Simulation summary

- Mn4Pd5Pt4 (I4/m): DFT-r2SCAN first-neighbor distance r(Mn–Pd) 2.70 Å, first-neighbor distance r(Mn–Pt) 2.71 Å
- hexagonal GaIrSc (P$\bar{6}$2m): DFT-r2SCAN first-neighbor distance r(Ir–Ga) 2.57 Å, first-neighbor distance r(Sc–Ir) 2.79 Å
- cubic Zn$_2$AuSc (Fm$\bar{3}$m): DFT-r2SCAN first-neighbor distance r(Au–Zn) 2.75 Å, first-neighbor distance r(Sc–Zn) 2.75 Å
- triclinic Hg$_2$CuTlF$_8$ (P$\bar{1}$): DFT-r2SCAN first-neighbor distance r(Cu–F) 1.89 Å, first-neighbor distance r(Hg–F) 2.26 Å, first-neighbor distance r(Tl–F) 2.30 Å
- rhombohedral Ga$_2$InYI$_6$ (R3): r2SCAN+rVV10 first-neighbor distance r(Y–I) 3.01 Å, first-neighbor distance r(Ga–I) 3.17 Å, first-neighbor distance r(In–I) 3.38 Å
- orthorhombic SnRuLa (Pnma): DFT-r2SCAN first-neighbor distance r(La–Ru) 2.44 Å, first-neighbor distance r(Ru–Sn) 2.79 Å
- hexagonal Cr$_2$Cs$_3$Br$_9$ (P6$_3$/mmc): r2SCAN+U+rVV10 first-neighbor distance r(Cr–Br) 2.45 Å, first-neighbor distance r(Cs–Br) 3.71 Å
- triclinic C$_{22}$H$_{32}$Cl$_2$Cu$_2$N$_6$O$_{10}$ (P$\bar{1}$): r2SCAN+rVV10 first-neighbor distance r(Cu–O) 1.90 Å
- tetragonal Fe$_2$Tb$_2$SrO$_7$ (P4$_2$/mnm): r2SCAN+U first-neighbor distance r(Fe–O) 1.95 Å, first-neighbor distance r(Tb–O) 2.19 Å, first-neighbor distance r(Sr–O) 2.58 Å
- monoclinic CrHf$_2$Si$_2$ (C2/m): DFT-r2SCAN first-neighbor distance r(Cr–Si) 2.34 Å, shortest Si–Si bond length 2.37 Å, first-neighbor distance r(Hf–Si) 2.70 Å
- triclinic C$_{20}$H$_{16}$ (P$\bar{1}$): r2SCAN+rVV10 first-neighbor distance r(C–H) 1.07 Å, shortest C–C bond length 1.21 Å
- Na3NbSe4 (P-43m): r2SCAN+rVV10 first-neighbor distance r(Nb–Se) 2.41 Å, first-neighbor distance r(Na–Se) 2.91 Å
- tetragonal Cu$_3$MgLa$_2$Ge$_4$ (P$\bar{4}$m2): DFT-r2SCAN first-neighbor distance r(Cu–Ge) 2.43 Å, first-neighbor distance r(Mg–Ge) 2.62 Å, first-neighbor distance r(La–Ge) 3.25 Å
- orthorhombic Ga$_4$CuPdSr$_2$ (Amm2): DFT-r2SCAN first-neighbor distance r(Cu–Ga) 2.48 Å, first-neighbor distance r(Pd–Ga) 2.58 Å, first-neighbor distance r(Sr–Pd) 3.13 Å, first-neighbor distance r(Sr–Cu) 3.14 Å
- orthorhombic Mn$_6$Mo$_2$P$_3$ (Pmmn): DFT-r2SCAN first-neighbor distance r(Mn–P) 2.29 Å, first-neighbor distance r(Mo–P) 2.49 Å
- tetragonal Al$_2$CuY$_6$ (P4$_2$/mnm): DFT-r2SCAN first-neighbor distance r(Y–Cu) 2.96 Å, first-neighbor distance r(Y–Al) 3.13 Å